Calculated properties

## potassium zinc fluoride (110) (Pm-3m)/ceria(110) (Fm-3m) heterointerface
r2SCAN+rVV10 with HSE06 band edges results
valence offset (film less substrate): -1.79 eV
conduction offset (film less substrate): 1.11 eV

## SrGa2Te4(010) (Cccm)/titanium dioxide (110) (P4_2/mnm) heterointerface
r2SCAN+rVV10 with HSE06 band edges results
valence offset (film less substrate): 2.82 eV
conduction offset (film less substrate): 0.293 eV

## boron nitride (0001) (P6_3/mmc)/HgCdTe2(001) (P-4m2) [zincblende (100)] heterointerface
r2SCAN+rVV10 with HSE06 band edges results
valence offset (film less substrate): -2.10 eV
conduction offset (film less substrate): 2.98 eV

## hafnium oxide (110) (Pca2_1)/barium stannate (110) (Pm-3m) heterointerface
r2SCAN+rVV10 with HSE06 band edges results
valence offset (film less substrate): -0.128 eV
conduction offset (film less substrate): 3.33 eV

## magnesium aluminate (111) (Fd-3m)/molybdenum disulfide (0001) (P6_3/mmc) heterointerface
r2SCAN+rVV10 with HSE06 band edges results
valence offset (film less substrate): -0.332 eV
conduction offset (film less substrate): 5.49 eV

## P63/mmc GaSe(0001) on P63/mmc WS2(0001)
r2SCAN+rVV10 with HSE06 band edges results
valence offset (film less substrate): 0.0460 eV
conduction offset (film less substrate): 0.336 eV

## calcium monophosphide (10-10) (P-62m)/barium titanate (010) (Amm2) heterointerface
r2SCAN+rVV10 with HSE06 band edges results
valence offset (film less substrate): 2.43 eV
conduction offset (film less substrate): -0.0627 eV

## P63/mmc MoS2(0001) on P213 ZrOS(110)
r2SCAN+rVV10 with HSE06 band edges results
valence offset (film less substrate): 0.997 eV
conduction offset (film less substrate): -1.04 eV